Computed values

When Fe2Ga2Se5 (C2/m) is calculated with HSE, the computed band gap is 1.01 eV.

We ran r²SCAN on Fe4Ni (Fmmm) and found that its surface energy of the lowest termination of the easiest face is 2.07 J/m² and its work function of the lowest termination of the easiest face is 4.75 eV.

When Sr3Ag3Cd2 (Cmcm) is calculated with r²SCAN, the shear modulus is 13 GPa and the Young's modulus is 36 GPa.

When Fe3Al2Ge4 (Cmcm) is calculated with r²SCAN, the density is 6.79 g/cm³ and the cohesive energy is 4.05 eV/atom.

We ran the study of a defect (r2SCAN, against HSE06's band edges) on the Si(Lu) defect in X2-lutetium oxyorthosilicate and found that its defect's formation energy in mid-gap, under the growth that favours it is 2.24 eV.

We ran r2SCAN+rVV10 on the (310) surface of ZnAl2S4 (Fd-3m) and found that its surface energy is 0.88 J/m².

When beta-Ca3Al2N4 is calculated with r2SCAN+rVV10, the shear modulus is 78 GPa and the Young's modulus is 193 GPa.

We ran r²SCAN on the CaNi4Ga2(310) surface (P42/mnm) (remark: on (310), next to Ca and Ni) and found that its barrier to splitting adsorbed N2 in r2SCAN is 1.74 eV, its barrier to splitting gaseous N2 in r2SCAN is 0.47 eV and its transition-state energy for splitting N2 in r2SCAN is 0.474 eV.

We ran r²SCAN on MnFe5Al6 (C2/m) and found that its shear modulus is 84 GPa and its Young's modulus is 201 GPa.

When La2Zr3O9 (C2/m) is calculated with r2SCAN+rVV10, the formation energy is -3.73 eV per atom.

We ran r2SCAN+rVV10 on InGe6Te8 (R-3) and found that its shear modulus is 9 GPa and its Young's modulus is 25 GPa.

We ran the spin-polarised Bethe-Salpeter equation (on G0W0's levels from HSE06) on iron thiogallate (FeGa2S4) (P-3m1) and found that its energy of the lowest d-d exciton by the Bethe-Salpeter equation is 0.56 eV.

We ran r²SCAN on LiPd2Tl (I4/mmm) and found that its density is 10.89 g/cm³, its energy above competing phases is -38 meV/atom, its cohesive energy is 3.37 eV/atom and its states at Fermi level is 0.23 per eV per atom.

When L10 PdCd is calculated with r²SCAN, the density is 10.75 g/cm³, the energy above competing phases is -51 meV/atom, the cohesive energy is 3.05 eV/atom and the states at Fermi level is 0.23 per eV per atom.

We ran a calculation of effective masses (r2SCAN on HSE06's structure, without spin-orbit coupling) on BeGeP2 (I-42d) and found that its distance from the holes' edge to the other spin's is 0.00 eV.

When Pd5AgP (P4/mmm) is calculated with r²SCAN, the density is 10.42 g/cm³, the energy above competing phases is 6 meV/atom, the cohesive energy is 4.15 eV/atom and the states at Fermi level is 0.38 per eV per atom.